[DFT-LDA] a bilayer of GaSe-type GaInS2 (S-Ga-In-S from the bottom) on GaSe-type GaInS2 (S-In-Ga-S from the bottom) in AbbA AccA stacking, sites lettered from the bottom, anions in capitals (remark: not checked against measurements): energy relative to AbbA BaaB stacking = 63.09 meV per unit cell, d_int (distance between the layers' facing atomic planes) = 3.724 Å
[r2SCAN+rVV10] otherwise H-terminated Si(001)-2×1, band of the antisymmetric Ge-H stretch of GeH3 bonded to Ge (2 modes per cell) at the reacting site after the step Ge2H6(g) → Ge2H5* + H* (at the two atoms of one dimer (bare Si and bare Ge)), in-plane cell area of 2.4 nm² (remark: the product may have lower forms): harmonic vibrational frequency of the band's lowest mode = 2142 cm⁻¹, highest harmonic normal-mode frequency within the band = 2152 cm⁻¹, harmonic vibrational frequency for an electric field normal to the surface = 2143 cm⁻¹, harmonic wavenumber for an electric field parallel to the surface = 2150 cm⁻¹
[r2SCAN+rVV10] NH2 adsorbed on β-Si3N4(0001) with 6.0 Si-H and 6.0 NH per nm², coverage 0.67 per nm², intact (remark: at best metastable, as a reacted form is lower in r2SCAN+rVV10): deformation energy of the surface = 0.02 eV, E(adsorbate in adsorbed geometry) − E(relaxed free adsorbate) = 0.01 eV, adsorbate-slab interaction energy, excluding deformation energies = -0.34 eV, nonlocal dispersion contribution to the adsorption energy = -0.10 eV, adsorption ΔZPE = 0.04 eV, highest harmonic wavenumber of the adsorbate = 3454 cm⁻¹
[LAK on r2SCAN geometries] a-In-Ga-O (cation ratio In:Ga = 1:5), O atom (neighbours Ga at 1.81 Å (which has 4 O), Ga at 1.85 Å (4 O), In at 2.18 Å (5 O); 3.27 Å from the defect) at an O vacancy holding one H (charge +1; as H on metal; the missing O was bonded to 1 In and 2 Ga; nearest metals Ga at 1.6 Å, In at 2.3 Å, Ga at 2.7 Å, Ga at 2.9 Å and Ga at 3.2 Å) (remark: such values missed their lab check; a learned potential made the glass; includes a lasting rearrangement of the glass): nuclear quadrupole coupling constant C_Q of ¹⁷O = 5.69 MHz, electric field gradient asymmetry parameter = 0.38
[PBEsol on HSE06 geometries] C (Fd-3m, No. 227), Be on a lattice site (Be_C), +1 charge state, S = 3/2, nearly tetrahedral (Td) symmetry: total spin-up minus spin-down population of the Be atoms = 0.26 electrons, total spin-up minus spin-down population of the C atoms = 2.74 electrons
[r2SCAN+rVV10] monoclinic As2Se3, Pb incorporated on the As sublattice (Pb_As), Wyckoff position 4e, coordinated by 3 Se at 2.43 Å on average: lead Bader net charge at a total defect charge of +1 = 0.95 e, lead Bader net charge at a total defect charge of -1 = 0.85 e
[hybrid DFT (HSE06)] alpha-Al2O3 (R-3c), C on Al's site next to Zr on Al's site, charge +1, spin 1/2, about C3 symmetry, nucleus: Al with 6 O at 1.77 to 2.21 Å, 3.0 Å from the atom with the most spin, mean of 3 alike (remark: this charge is never the stable one; the isotropic part lacks core polarization): smallest-magnitude principal component of A(²⁷Al) = 5.01 MHz, aluminum-27 A-tensor principal value ranked second by magnitude = 5.35 MHz, largest-magnitude principal component of A(²⁷Al) = 8.54 MHz
[G0W0@ωB97X-D3(BJ)//ωB97X-D3(BJ)] gaseous AlMe3(CO), name: carbonyltrimethylaluminium: binding energy of occupied level 1 counted down from the HOMO, degenerate levels counted once = 9.8 eV
[RPBE//r2SCAN+rVV10] clean GaAs(110) surface, etch step *GaF + HF(g) → *GaF-F + H (on 1 As) (HF splitting its H-F bond; once the site has reacted with 1 HF), simulation cell of 1.35 nm² (remark: not checked against measurements; a higher saddle may lie on the way; other bonds change too; the product isn't quite the equation's; the saddle covers only a later part of the step; the saddle covers only part of the step): backward barrier = 0.54 eV
[RPBE on r2SCAN geometries] Ni2Al3 (P-3m1, No. 164), Rh diffusing by the vacancy mechanism, Ni sublattice, paired with V_Ni, rich limits at the elemental references or the onset of spontaneous vacancy formation, other compounds not considered (remark: the same calculation in r2SCAN missed its lab check; diffusion in real samples may be far faster): Q with thermal equilibrium vacancies (Ni-rich limit) = 4.39 eV, Q with thermal equilibrium vacancies (Al-rich limit) = 2.90 eV
[PBEsol on rescaled r2SCAN geometries] OsAl (Pm-3m, No. 221), self-supporting film (orientation (110), thickness 1.91 nm), 9 atomic layers thick, [1-10] transport direction, T = 300 K (remark: not checked against measurements): ballistic conductance per unit width at E − EF = -0.2 eV = 24.7 G₀/nm, ballistic conductance per unit width at E − EF = -0.1 eV = 24.0 G₀/nm, ballistic conductance per unit width at E − EF = +0.1 eV = 22.0 G₀/nm, ballistic conductance per unit width at E − EF = +0.2 eV = 20.7 G₀/nm
[r2SCAN+rVV10] α-cristobalite SiO2(101) surface with 4.9 single silanol groups/nm², reaction O-AlBr2* + H2O → O-AlBr(OH)* + HBr (co-reactant's ligand exchange; following O-H* + AlBr3 → O-AlBr2* + HBr; the grafted Al is bonded to one O and one OH of the surface), in-plane supercell area of 1.63 nm² (remark: the saddle covers only part of the step; charges from the smooth valence density): effective Bader charge at the TS geometry of the Al atom taking part in the reaction = 2.45 e, effective Bader charge at the TS geometry of the Br atom taking part in the reaction = -0.70 e, effective Bader charge at the TS geometry of the O atom taking part in the reaction = -1.39 e, effective Bader charge at the TS geometry of the H atom taking part in the reaction = 0.65 e
[DFT (r2SCAN)] Hf on Si's site near the interface of SiO2 on Si0.75Ge0.25(001) strained to Si, interface 1, depth 1.4 Å into a-SiO2, 4 oxygen neighbors (remark: one site in one model; shallow levels aren't counted): q (E_VBM ≤ EF ≤ E_CBM, Si0.75Ge0.25) = 0.00 e
[r2SCAN+rVV10] rutile cell of 8 TiO2 formula units with 2 Ti replaced with Al and 1 O atom removed, most stable candidate in the search, (101) layer of P1 symmetry locked in plane to the MoO2 lattice, rutile prototype axes (remark: not checked against measurements; the film keeps a shear from its dopants' order): lattice parameter a = 4.614 Å, cell parameter along the b axis = 4.849 Å, c-axis length = 2.911 Å
[LAK on r2SCAN geometries] C-doped cubic BN (F-43m) with 6.25% of the B sites substituted (5.3×10²¹ cm⁻³), ordered doping, neutral 3m-symmetry centers, lattice parameters constrained to undoped r2SCAN values, excluding spin-orbit coupling (remark: not checked against measurements; the valence band edge is ill-defined): calculated C p in-gap level position (majority spin, mean) relative to the valence band maximum = 3.55 eV, calculated majority-spin C p in-gap band minimum relative to the VBM = 3.14 eV, calculated top of the majority-spin C p level in the gap above the valence band edge = 3.75 eV, occupation of the majority-spin C-p level between the VBM and CBM = 100 %, localisation on C of the majority-spin C p defect level in the gap = 46 %
[DFT (r2SCAN)] Ge_Hf near the a-HfO2/a-InGaZn4O7 interface, 1.1 Å into the amorphous HfO2 from interface 1, at a site bonded to 5 O, Fermi level at the VBM of amorphous InGaZn4O7, against Ge and hcp Hf (remark: one site in one model; includes a wider rearrangement of the stack; not checked against measurements): formation energy, charge state +2 = 4.91 eV, formation energy, charge state 0 = 5.33 eV